According to DFT-r2SCAN, IrAl3 [P63/mmc] (Na3As-type structure, in shear on (0001) along [-12-10], other stresses relaxed) has an ε$_{⊥}$ (normal to the slip plane) at shear strain γ = 1.4% of 0.0 %, an ε$_{⊥}$ (normal to the slip plane) at shear strain γ = 3.5% of 0.0 %, an ε$_{⊥}$ (normal to the slip plane) at shear strain γ = 7% of 0.0 %, an ε$_{⊥}$ (normal to the slip plane) at shear strain γ = 10.5% of 0.0 %, an ε$_{⊥}$ (normal to the slip plane) at shear strain γ = 14% of 0.0 % and an ε$_{⊥}$ (normal to the slip plane) at shear strain γ = 17.5% of 0.0 %.
At the DFT-r2SCAN level, ZrN [Fm-3m] (under a constant hydrostatic pressure of 8 GPa, in shear on (110) along [1-10], other stresses relaxed, stress and strain counted from the hydrostatic state) (remark: past the first instability in r2SCAN) shows an ε$_{⊥}$ (normal to the slip plane) at shear strain γ = 14% of 3.4 %, an ε$_{⊥}$ (normal to the slip plane) at shear strain γ = 17.5% of 5.4 %, an ε$_{⊥}$ (normal to the slip plane) at shear strain γ = 21% of 7.6 % and an ε$_{⊥}$ (normal to the slip plane) at shear strain γ = 24.5% of 9.8 %.
According to DFT-r2SCAN, hexagonal WC [P$\bar{6}$m2] (WC-type structure, under a constant hydrostatic pressure of 4 GPa, in shear on (0001) along [1-100], other stresses relaxed, stress and strain counted from the hydrostatic state) has an ε$_{⊥}$ (normal to the slip plane) at shear strain γ = 1.4% of 0.0 %, an ε$_{⊥}$ (normal to the slip plane) at shear strain γ = 3.5% of 0.0 %, an ε$_{⊥}$ (normal to the slip plane) at shear strain γ = 7% of 0.2 %, an ε$_{⊥}$ (normal to the slip plane) at shear strain γ = 10.5% of 0.4 %, an ε$_{⊥}$ (normal to the slip plane) at shear strain γ = 12.2% of 0.5 % and an ε$_{⊥}$ (normal to the slip plane) at shear strain γ = 14% of 0.7 %.
At the DFT-r2SCAN level, orthorhombic HfO$_{2}$ [Pca2$_{1}$] (polar orthorhombic structure, axes b < c < a, in shear on (001) along [100], other stresses relaxed) shows an ε$_{⊥}$ (normal to the slip plane) at shear strain γ = 1.4% of 0.0 %, an ε$_{⊥}$ (normal to the slip plane) at shear strain γ = 3.5% of 0.1 %, an ε$_{⊥}$ (normal to the slip plane) at shear strain γ = 5.2% of 0.2 %, an ε$_{⊥}$ (normal to the slip plane) at shear strain γ = 6.1% of 0.2 %, an ε$_{⊥}$ (normal to the slip plane) at shear strain γ = 7% of 0.3 % and an ε$_{⊥}$ (normal to the slip plane) at shear strain γ = 7.4% of 0.4 %.
At the DFT-r2SCAN level, cubic SiC [F$\bar{4}$3m] (in biaxial tension in (100), equal strains in the plane, free along its normal) shows an out-of-plane strain at 0.8% biaxial strain of -0.5 %, an out-of-plane strain at 2% biaxial strain of -1.3 %, an out-of-plane strain at 4% biaxial strain of -2.7 %, an out-of-plane strain at 6% biaxial strain of -4.1 %, an out-of-plane strain at 8% biaxial strain of -5.6 % and an out-of-plane strain at 10% biaxial strain of -7.1 %.
At the DFT-r2SCAN level, orthorhombic NiGe [Pnma] (MnP-type structure, axes b < a < c, in shear on (010) along [001], other stresses relaxed) shows an ε$_{⊥}$ (normal to the slip plane) at shear strain γ = 1.4% of 0.0 %, an ε$_{⊥}$ (normal to the slip plane) at shear strain γ = 3.5% of 0.2 %, an ε$_{⊥}$ (normal to the slip plane) at shear strain γ = 7% of 0.9 %, an ε$_{⊥}$ (normal to the slip plane) at shear strain γ = 8.8% of 1.1 %, an ε$_{⊥}$ (normal to the slip plane) at shear strain γ = 9.2% of 1.2 % and an ε$_{⊥}$ (normal to the slip plane) at shear strain γ = 9.6% of 1.2 %.
At the DFT-r2SCAN level, tetragonal W$_{5}$Si$_{3}$ [I4/mcm] (W5Si3-type structure, in shear on (110) along [1-11], other stresses relaxed) shows an ε$_{⊥}$ (normal to the slip plane) at shear strain γ = 1.4% of 0.0 %, an ε$_{⊥}$ (normal to the slip plane) at shear strain γ = 3.5% of 0.1 %, an ε$_{⊥}$ (normal to the slip plane) at shear strain γ = 7% of 0.4 %, an ε$_{⊥}$ (normal to the slip plane) at shear strain γ = 10.5% of 0.8 %, an ε$_{⊥}$ (normal to the slip plane) at shear strain γ = 14% of 1.5 % and an ε$_{⊥}$ (normal to the slip plane) at shear strain γ = 17.5% of 2.5 %.
According to DFT-r2SCAN, orthorhombic SnCu$_{3}$ [Pmmn] (D0a structure, axes b < c < a, in shear on (010) along [100], other stresses relaxed) has an ε$_{⊥}$ (normal to the slip plane) at shear strain γ = 19.2% of 4.9 % and an ε$_{⊥}$ (normal to the slip plane) at shear strain γ = 21% of 5.6 %.
According to DFT-r2SCAN, orthorhombic Ni$_{2}$Si [Pnma] (Co2Si-type structure, axes b < a < c, in shear on (101) along [010], other stresses relaxed) has an ε$_{⊥}$ (normal to the slip plane) at shear strain γ = 1.4% of 0.0 %, an ε$_{⊥}$ (normal to the slip plane) at shear strain γ = 3.5% of 0.2 %, an ε$_{⊥}$ (normal to the slip plane) at shear strain γ = 7% of 0.6 %, an ε$_{⊥}$ (normal to the slip plane) at shear strain γ = 10.5% of 1.1 %, an ε$_{⊥}$ (normal to the slip plane) at shear strain γ = 14% of 1.6 % and an ε$_{⊥}$ (normal to the slip plane) at shear strain γ = 17.5% of 2.0 %.
At the DFT-r2SCAN level, cubic BAs [F$\bar{4}$3m] (in shear on (001) along [100], other stresses relaxed) shows an ε$_{⊥}$ (normal to the slip plane) at shear strain γ = 1.4% of 0.0 %, an ε$_{⊥}$ (normal to the slip plane) at shear strain γ = 3.5% of 0.1 %, an ε$_{⊥}$ (normal to the slip plane) at shear strain γ = 7% of 0.5 %, an ε$_{⊥}$ (normal to the slip plane) at shear strain γ = 10.5% of 1.0 %, an ε$_{⊥}$ (normal to the slip plane) at shear strain γ = 14% of 1.7 % and an ε$_{⊥}$ (normal to the slip plane) at shear strain γ = 17.5% of 2.5 %.
According to DFT-PBEsol, hexagonal Co [P6$_{3}$/mmc] (under a constant hydrostatic pressure of 4 GPa, in shear on (0001) along [1-100], other stresses relaxed, stress and strain counted from the hydrostatic state) has an ε$_{⊥}$ (normal to the slip plane) at shear strain γ = 1.4% of 0.0 %, an ε$_{⊥}$ (normal to the slip plane) at shear strain γ = 3.5% of 0.1 %, an ε$_{⊥}$ (normal to the slip plane) at shear strain γ = 7% of 0.3 %, an ε$_{⊥}$ (normal to the slip plane) at shear strain γ = 8.8% of 0.5 %, an ε$_{⊥}$ (normal to the slip plane) at shear strain γ = 9.5% of 0.5 % and an ε$_{⊥}$ (normal to the slip plane) at shear strain γ = 10.5% of 0.6 %.
According to DFT-r2SCAN, cubic Rh [Fm$\bar{3}$m] (in shear on (110) along [1-10], other stresses relaxed) (remark: run without spin, though a magnetic state lies lower at the highest stress) has an ε$_{⊥}$ (normal to the slip plane) at shear strain γ = 1.4% of 0.0 %, an ε$_{⊥}$ (normal to the slip plane) at shear strain γ = 3.5% of 0.0 %, an ε$_{⊥}$ (normal to the slip plane) at shear strain γ = 7% of 0.0 %, an ε$_{⊥}$ (normal to the slip plane) at shear strain γ = 10.5% of 0.0 % and an ε$_{⊥}$ (normal to the slip plane) at shear strain γ = 14% of -0.1 %.
At the DFT-r2SCAN level, TaC [Fm-3m] (in shear on (001) along [110], other stresses relaxed) (remark: past the first instability in r2SCAN) shows an ε$_{⊥}$ (normal to the slip plane) at shear strain γ = 21% of 1.8 %, an ε$_{⊥}$ (normal to the slip plane) at shear strain γ = 24.5% of 2.9 %, an ε$_{⊥}$ (normal to the slip plane) at shear strain γ = 25.7% of 3.3 %, an ε$_{⊥}$ (normal to the slip plane) at shear strain γ = 28% of 4.3 % and an ε$_{⊥}$ (normal to the slip plane) at shear strain γ = 31.5% of 6.2 %.
According to r²SCAN+rVV10, hexagonal BN [P6$_{3}$/mmc] (layered hexagonal structure, in shear on (0001) along [1-100], other stresses relaxed) has an ε$_{⊥}$ (normal to the slip plane) at shear strain γ = 8.8% of 0.5 %, an ε$_{⊥}$ (normal to the slip plane) at shear strain γ = 9.6% of 0.6 % and an ε$_{⊥}$ (normal to the slip plane) at shear strain γ = 10.5% of 0.7 %.